Computed values

[PET-MAD-S 1.6 (machine-learned potential)] tetragonal ScThAs₂ (No. 123): atomic volume = 24.6 A^3/atom